According to ωB97X-D3(BJ), the pre-reaction complex in the gas-phase reaction of MoCl5 with Si(NH2)4 to give Mo(NHSi(NH2)3)Cl4 and HCl (doublet; second reactant: a molecular model of an amino group; surface modeled: silicon nitride) has a Mo-Cl distance (bond that the reaction breaks) of 2.30 Å, a Mo-Cl Mayer bond order (bond that the reaction breaks) of 1.09, a H-N distance (bond that the reaction breaks) of 1.02 Å, a H-N Mayer bond order (bond that the reaction breaks) of 0.91, a Mo-N distance (bond that the reaction forms) of 2.26 Å and a Mo-N Mayer bond order (bond that the reaction forms) of 0.51.
According to ωB97X-D3(BJ), an intermediate in the gas-phase exchange of ligands between MoO2Cl2 and AlI3 to give MoO2ClI and AlClI2 (2S+1 = 1, both reactant-side and product-side bonds present) has a Mo-Cl distance (bond that the reaction breaks) of 2.64 Å, a Mo-Cl Mayer bond order (bond that the reaction breaks) of 0.48, a Al-I distance (bond that the reaction breaks) of 2.62 Å, a Al-I Mayer bond order (bond that the reaction breaks) of 0.62, a Mo-I distance (bond that the reaction forms) of 2.74 Å and a Mo-I Mayer bond order (bond that the reaction forms) of 0.80.
According to ωB97X-D3(BJ), the reactant complex of the gas-phase reaction MoCl5 + Si(OH)(OSiH3)3 → Mo(OSi(OSiH3)3)Cl4 + HCl (doublet; second reactant: a molecular model of a lone silanol; surface modeled: silica) has a Mo-Cl distance (bond that the reaction breaks) of 2.30 Å, a Mo-Cl Mayer bond order (bond that the reaction breaks) of 1.09, a H-O distance (bond that the reaction breaks) of 0.97 Å, a H-O Mayer bond order (bond that the reaction breaks) of 0.90, a Mo-O distance (bond that the reaction forms) of 2.22 Å and a Mo-O Mayer bond order (bond that the reaction forms) of 0.29.
According to ωB97X-D3(BJ), the reactant complex of the gas-phase ligand exchange MoOCl4 + SiH3N(CH3)2 → MoO(N(CH3)2)Cl3 + SiH3Cl (spin singlet) has a Mo-Cl distance (bond that the reaction breaks) of 2.30 Å, a Mo-Cl Mayer bond order (bond that the reaction breaks) of 1.04, a Si-N distance (bond that the reaction breaks) of 1.78 Å, a Si-N Mayer bond order (bond that the reaction breaks) of 0.90, a Mo-N distance (bond that the reaction forms) of 2.63 Å and a Mo-N Mayer bond order (bond that the reaction forms) of 0.24.